DFT results

r2SCAN gives MgSr2Zn (P4/mmm) (remark: without LO-TO splitting) a highest zone-center phonon of 165 cm⁻¹.
r2SCAN predicts that Al3As3InSb (P3m1) ((10-10) in-plane biaxial strain of +1.5%) (remark: without LO-TO splitting) has a highest zone-center phonon of 362 cm⁻¹.